Computed values

At the r2SCAN+rVV10 with HSE06 band edges level, a CaS(100) (Fm-3m)/LiOH(001) (P4/nmm) stack shows a valence offset (film less substrate) of 2.16 eV and a conduction offset (film less substrate) of -0.631 eV.
According to r2SCAN+rVV10 with HSE06 band edges, a Bi2TeO6(010) (Cmce)/Ga2AsP(001) (P-4m2) [zincblende (100)] stack has a valence offset (film less substrate) of -1.21 eV and a conduction offset (film less substrate) of -0.00116 eV.
At the r2SCAN+rVV10 with HSE06 band edges level, a RbH(110) (Fm-3m)/Bi2Te2S(0001) (R-3m) stack shows a valence offset (film less substrate) of 0.329 eV and a conduction offset (film less substrate) of 4.00 eV.
According to r2SCAN+rVV10 with HSE06 band edges, a ZnGeP2(100) (I-42d)/BeSe(110) (F-43m) stack has a valence offset (film less substrate) of 0.672 eV and a conduction offset (film less substrate) of -0.796 eV.